Calculated properties

We ran optB88-vdW on Ga$_{4}$Al$_{2}$As$_{5}$P [Cm] (remark: doubtful: it includes the strain energy of another functional's geometry) and found that its mixing energy relative to Ga$_{2}$AlP$_{3}$ and Ga$_{2}$AlAs$_{3}$ in the Cmc21 structure is 8.420 meV atom⁻¹.